Simulation summary

| Crystal | Space group | Theory | Remark | Energy of mixing from In4GeSb2Se and In4GeSb2S in the I-42m structure [meV/atom] |
|---|---|---|---|---|
| orthorhombic In8Ge2Sb4SeS | Amm2, orthorhombic | HSE06 | doubtful: it includes the strain energy of another functional's geometry | 0.883 |